formula & case & method & remark & result \\
\hline
Si(100)-(2×1):H with one H bonded to each Si of every dimer & band of the bend of SiH bonded to three Si (8 modes per cell) at the reacting site before the step Si-H* + SiCl4 → Si-SiCl3* + HCl, cell covering 1.2 square nanometres & r2SCAN+rVV10 & not checked against measurements; this method's intensities are noisy on Si and Ge, and weak ones by twofold or more & surface-normal component of the infrared intensity per cell 0.7 km/mol \\
amorphous Si3N4 with 4.3 NH2 and 4.3 NH per nm² & reaction N-H* + Ta(NtBu)(NMe2)3 → N-Ta(NtBu)(NMe2)2* + HNMe2 (Ta(NtBu)(NMe2)3 = (tert-butylimido)tris(dimethylamido)tantalum), 1.16 nm² cell, gas at 10 Pa & transition-state theory on optB88-vdW//r2SCAN+rVV10 & r2SCAN+rVV10 missed its lab check on sticking probabilities; crowded by its periodic images; its edge-sharing tetrahedra may be unusually reactive; one patch of a glass that a learned potential made; the slab has a lower form & log10 of the net rate per site in s⁻¹ at 150 °C, ignoring competing reactions 4.1; log10 of the net rate per site in s⁻¹ at 250 °C, ignoring competing reactions 3.3; log10 of the net rate per site in s⁻¹ at 350 °C, ignoring competing reactions 2.1; log10 of the net rate per site in s⁻¹ at 450 °C, ignoring competing reactions 1.2 \\
Sc-doped wurtzite GaN with Sc on 58.3% of cation sites & zero stress, one Sc₂₈Ga₂₀N₄₈ special quasirandom structure (SQS) & r2SCAN+rVV10 & - & effective CN of Sc 4.1; average first-shell bond length of Sc 2.103 Å; effective CN of Ga 4.0; average first-shell bond length of Ga 1.972 Å; effective CN of N 3.9; average first-shell bond length of N 2.039 Å \\
the reactant complex of the gas-phase oxidative addition PtCl2(CO)2 + CH3CH2I → Pt(C2H5)Cl2I(CO)2 & singlet & PW6B95-D3(BJ)//ωB97X-D3(BJ) & not checked against measurements & enthalpy relative to the separated reactants at 298 K -26.6 kJ mol⁻¹ \\
clean Mo(110) & reaction MoOF4 → MoF4* + O* at a full inhibitor layer of acetylacetone (enol) (bound by Hacac → C5H7O2* + ½ H2; 3.3 per nm²), lateral cell area 1.54 nm², under 10 Pa of gas & transition-state theory on optB88-vdW//r2SCAN+rVV10 & not checked against measurements; each molecule is taken to wait as the bound ion; from a constrained structure, not a true saddle; the adsorbed precursor is ionized, so this holds only at about one per cell; the product can fall back, so it assumes a further step that takes 1 s; with estimated vibrations & log10 of the net rate per site in s⁻¹ at 250 °C, ignoring competing reactions -15.6; log10 of the net rate per site in s⁻¹ at 400 °C, ignoring competing reactions -15.1; log10 of the net rate per site in s⁻¹ at 550 °C, ignoring competing reactions -14.7 \\
the gas-phase reaction AlH3(py) → AlH3 + pyridine & py: pyridine & CCSD(T)//PBE0-D3(BJ) & - & bond strength as the dissociation enthalpy at T = 298 K 125.2 kJ mol⁻¹ \\
reaction Mo((CH3)3CNH)(NH2)* + H* → Mo(NH2)* + (CH3)3CNH2* on Mo/N-terminated β-Mo2N(001) & - & harmonic transition-state theory on RPBE//rev-vdW-DF2 & only an estimate, as no saddle converged & log10 of the reverse rate coefficient in s⁻¹ per surface site at 300 °C, for unit coverages of the reacting species 7.0 \\
the gas-phase reaction Sc(OiPr)3 + H2O → Sc(OH)(OiPr)2 + iPrOH & - & CCSD(T)//PBE0-D3(BJ) & not checked against measurements & ΔH_rxn at 298 K 13.0 kJ mol⁻¹ \\
amorphous 4:1:1 indium-gallium-zinc oxide & In atom (bonded to 6 O; 3.93 Å from the defect) at an O vacancy (charge +2; the missing O was bonded to 2 In and 1 Ga; nearest metals In at 2.1 Å, In at 2.2 Å, Ga at 2.2 Å, In at 3.2 Å and In at 3.9 Å) & r2SCAN & not checked against measurements; a learned potential made the glass; without the cell's charged background, about 0.2 eV higher per unit of positive charge; with the core hole its sign may differ & initial-state In 1s binding energy relative to the average for indium in the defect-free film 0.09 eV; In 1s BE shift (initial state only, same atom, defective minus pristine) 0.47 eV \\
low-density amorphous structure of InGaZnO₄ at 5.24 grams per cubic centimetre & Zn atom (bonded to 4 O; 2.74 Å from the defect) at an O vacancy holding two H (charge 0; as two H on metals; the missing O was bonded to 1 In, 1 Ga and 1 Zn; nearest metals Ga at 1.7 Å, Zn at 1.8 Å, In at 2.7 Å, Zn at 2.8 Å and In at 3.5 Å) & r2SCAN & such values missed their lab check; a learned potential made the glass & ⁶⁷Zn C_Q 30.3 MHz; electric-field-gradient (EFG) asymmetry η 0.74 \\
[In(NH₃)₄(H₂O)₂]³⁺ in aqueous solution & S = 0 state in an octahedral environment & B3LYP-D4/C-PCM with no outer waters & - & internuclear distance between the most positively charged H and the O bonded to it 0.972 Å; zero point energy EZP 530.1 kJ mol⁻¹; CN of In 6 \\
gaseous ReH4⁺ & cation of: rhenium tetrahydride & ωB97M-V//ωB97X-D3(BJ) & - & multiplicity of the most stable spin state 3 \\
CH₃CN on Si-terminated CoSi₂(111) & - & rev-vdW-DF2 & this method missed its lab check on binding energies & Gibbs free energy change on adsorption (harmonic) at 200 °C and 10 Pa 0.05 eV; Gibbs free energy change on adsorption (harmonic) at 300 °C and 10 Pa 0.31 eV; Gibbs free energy change on adsorption (harmonic) at 400 °C and 10 Pa 0.57 eV \\
oxygen vacancy near the a-HfO₂/a-InGaZnO₄ interface & with the Fermi level at the a-InGaZnO₄ VBM and O₂ molecules as reference state, 2.4 Å into a-InGaZnO₄ from interface 1, bonds to 1 gallium, 2 indium and 1 zinc & HSE06 & one site in one model; includes a wider rearrangement of the stack; not converged with the cell's size; a lower structure may be missing; not checked against measurements & defect formation energy in charge state +2 -2.76 eV \\
adsorbed Si(CH₃)₂(CHCH₂) on Al-terminated θ-CuAl₂(001) & - & rev-vdW-DF2 & - & net Bader charge of the adsorbate -1.81 e; work function change upon adsorption at one adsorbate per 1.46 nm² -0.05 eV; maximum harmonic vibrational wavenumber of the adsorbate 3015 cm⁻¹ \\
clean Ta(110) & ordered monolayer of the phosphonic acid C6H7O3P (R-PO(OH)2 → RPO3H* + ½ H2, R = phenyl) & rev-vdW-DF2 & not checked against measurements; a small difference, which magnifies errors & reaction energy ΔEr per molecule inserted into the monolayer (from 3.72 to 4.35 molecules/nm², negative if downhill) -3.0 eV \\